Formula  Space group  Functional  Remark  Result
WNb  Fd-3m  GGA-PBEsol  -  electron-phonon coupling constant λ 0.269; electrons' mean free path at 300 K 15.29 nm
InGa3P3Sb  P3m1  LDA  -  formation energy -0.22 eV/atom
HgZn3STe3  R3m  PET-OMAD-S+D3(BJ) (machine-learned potential)  -  shear modulus (Hill average) 19.41 GPa; Young's modulus (Hill average) 52.09 GPa; elastic constant C11 80.96 GPa; elastic constant C12 38.02 GPa; elastic constant C13 37.94 GPa; elastic constant C33 108.5 GPa
SnHg3ZnTe5  R3m  r²SCAN  without LO-TO splitting  highest zone-center phonon 167 cm-1